Calculated properties

Task: estimate the r²SCAN result for ZrRu2Sb in I4/mmm, No. 139.
Answer: calculated VBM–CBM gap 0.0 eV